formula & space group & method & bulk modulus B [GPa] \\
\hline
tetragonal Ni-Cu compound NiCu$_{2}$ & I4/mmm & r²SCAN & 186 \\
Zr4NiAg & I422 & r²SCAN & 118 \\
rock-salt GdO & - & GGA-PBE & 132 \\
tetragonal Cs$_{2}$MgBe$_{2}$Se$_{4}$ (cesium magnesium beryllium selenide) & P4$_{2}$/mcm & r2SCAN+rVV10 & 35 \\